Simulation summary

crystal & case & method & remark & arsenic 3d5/2 core-electron binding energy shift (ΔCEBE) from As bonded to 3 H in gaseous AsH3 [eV] \\
\hline
bare GaAs(110) & As atom (bonded to 3 H, and to Ga of the surface) of intact adsorbed AsH3, coverage 0.74 per nm² & PBEsol ΔSCF on r2SCAN+rVV10 geometries & not checked against measurements & -0.93 \\